DFT results

BEEF-vdW gives Al11InP2Sb10 (Amm2) (remark: doubtful: it includes the strain energy of another functional's geometry) an In6PSb5–Al6PSb5 mixing energy (Pmm2 endmembers as reference) of 1.105 meV/atom.